At the r2SCAN level, Mg8AuGa2 (Immm) shows a CIE L* of 89, a CIELAB red-green coordinate a* of -1, a b* value of -1 and a chroma in the CIE L*a*b* colour space of 1.

According to r2SCAN, ScZr2Ga9 (P4/mmm) has a mean Bader effective charge QB of Sc of 1.40 e, a mean Bader effective charge QB of Zr of 1.29 e and a mean Bader effective charge QB of Ga of -0.44 e.

According to r2SCAN, LaRh3In2 (P6/mmm) (remark: metallic, and in good metals electrons carry most of the heat) has a Pugh's ductility index (B/G) of 2.28, a speed of sound (longitudinal) of 4.65 km/s, a vt of 2.45 km/s, an average sound velocity of 2.74 km/s, a Debye temp. of 297 K and a theoretical minimum κL of 0.70 W/mK.

According to r2SCAN, V2Ru3Pt3 (Pmmm) has a bulk modulus K of 296 GPa.

At the r2SCAN+rVV10 level, NaTlZrCl6 (P-31c) shows a Tl 6s PDOS per atom integrated over occupied states of 2.0, a mean energy of the filled thallium 6s states measured from the valence band edge of -2.85 eV, a Tl 6p PDOS per atom integrated over occupied states of 0.7, a Zr 4d PDOS per atom integrated over occupied states of 2.4, a Cl 3p PDOS per atom integrated over occupied states of 5.5 and a mean energy of the filled chlorine 3p states measured from the valence band edge of -2.11 eV.

According to HSE06, LiVTeO6 (P-31c) has a theoretical band gap of 2.84 eV.

At the r2SCAN shifted to the HSE06 gap + spin-orbit coupling level, AgPb2Br5 (C2/c) shows a theoretical absorption onset energy minus bandgap of 0.20 eV, an E_onset (direct absorption, α = 10/μm) of 3.49 eV, a 589 nm absorption coefficient due to k-conserving transitions of 0.00 per μm and an ideal solar cell efficiency for a 0.5 μm thick absorber with direct absorption only of 10.1 %.

At the r2SCAN level, Ba4MnGa2S6F4 (Cmce) shows a largest spin magnetic moment in an atom-centered sphere of 4.40 Bohr magnetons and a relative energy of the lowest-lying non-altermagnetic spin structure (lowest altermagnet taken as zero) of -1.2 meV per magnetic atom.